Calculated properties

[r²SCAN+rVV10] trigonal Br1 Co1 Te1 (P3m1), same cell size and shape as RhTeBr: calculated band gap = 0.8 eV
[GGA-PBEsol] orthorhombic Be1 Pb3 S3 Se1 (Pmmm): energy of formation = -0.3 eV/atom